Compound & Symmetry & Case & Method & Remark & Result \\
\hline
oxidative addition reaction IrCl(CO)$_{3}$ + SiH$_{2}$Cl$_{2}$ → IrH(SiHCl$_{2}$)Cl(CO)$_{3}$ in the gas phase & - & - & PW6B95-D3(BJ)//ωB97X-D3(BJ) & the same calculation in ωB97M-V missed its lab check on activation energies & activation enthalpy at 298 K (from separated reactants, singlet path) 20.1 kJ/mol \\
wurtzite Al$_{0.67}$Sc$_{0.33}$N(0001) sandwiched between short-circuited Ru(0001) electrodes & - & 10 cation planes thick, ordered alloy with zigzag chains of the rarer cation, hcp Ru strained to fit the film, abrupt single-domain model, at the interface that the polarization points away from & r2SCAN+rVV10 & not checked against measurements & areal density of contacts from the film's N to the electrode's Ru 16.9 per nm²; shortest length of contacts from the film's N to the electrode's Ru 2.06 Å; mean length of contacts from the film's N to the electrode's Ru 2.30 Å; areal density of contacts from the film's Al to the electrode's Ru 13.3 per nm²; shortest length of contacts from the film's Al to the electrode's Ru 2.69 Å; mean length of contacts from the film's Al to the electrode's Ru 2.91 Å \\
non-crystalline Ga-Zn oxide of metal composition Ga:Zn = 1:2 & - & O atom (bonded to 1 Ga and 3 Zn; 2.85 Å from the defect) at interstitial H (charge +1; as a hydroxyl; nearest metals Ga at 2.2 Å, Ga at 2.4 Å, Zn at 2.5 Å, Zn at 2.7 Å and Zn at 2.9 Å) & HSE06 on r2SCAN geometries & such values missed their lab check; a learned potential made the glass; the sign means little, as η is near 1 & quadrupole coupling C_Q of ¹⁷O -1.94 MHz \\
Re & P63/mmc & free-standing 1.05 nm thick (10-11) film, 10 atomic layers, both faces Re-terminated and cut 0.35 Å above the next layer & PBEsol on rescaled r2SCAN geometries & this method missed its lab check on elements' work functions & work function 5.06 eV \\
As-site Ga near the Al$_{2}$O$_{3}$/GaAs(001) interface with arsenic-terminated GaAs & - & 6.5 Å into the GaAs from interface 2, the lower As-terminated (001) face of GaAs against Al2O3, at a site bonded to 4 Ga & DFT (r2SCAN) & one site in one model; the same calculation in HSE06 missed its lab check & transition level above valence band of GaAs (-1/-2) 0.58 eV \\
HfO$_{2}$:Sc (12.5 cat%) in the monoclinic P21/c phase with compensating V_O on 3.12% of sites & - & epitaxially strained to the (001) plane of the polar phase at 0% biaxial strain, in its own lowest-energy orientation, single Hf$_{28}$Sc$_{4}$O$_{62}$ SQS & DFT (PBEsol) & not checked against measurements & theoretical band gap (counting any defect levels) 3.60 eV \\
a-Ga-Sn-Zn-O (Ga:Sn:Zn = 1:2:4) containing an H_i defect & - & averaged over sites & hybrid DFT (HSE06) & a learned potential made the glass; not checked against measurements & energy as a hydroxyl beside two trapped electrons less that as a hydride (charge -1) -1.11 eV \\
monoclinic HfO2 & P21/c & N on O's site next to N on O's site, in its lowest form at each charge & hybrid DFT (HSE06) & the supercell may bias an open shell's anisotropy; not checked against measurements & transition level above the valence band top at a hydrostatic volume change of -1.5% (+4/+3) 1.283 eV; transition level above the valence band top at a hydrostatic volume change of +1.5% (+4/+3) 1.443 eV; transition level above the valence band top at -2% biaxial strain in the (001) plane (+4/+3) 1.263 eV; transition level above the valence band top at +2% biaxial strain in the (001) plane (+4/+3) 1.532 eV; transition level above the valence band top at -1% strain under uniaxial stress along [100] (+4/+3) 1.379 eV; transition level above the valence band top at +1% strain under uniaxial stress along [100] (+4/+3) 1.334 eV \\